Computed values

L10 NiFe [#123], Cu at the Ni position, x_Cu = 12.5%
functional: PBEsol
density of states N(E) averaged over approximately EF ± 0.4 eV: 0.806 states/eV per atom
spin polarization near the Fermi level: -34.03 %
total spin magnetic moment of the cell: 24.85 μ_B
maximum spin magnetic moment on a single atom: 2.540 μ_B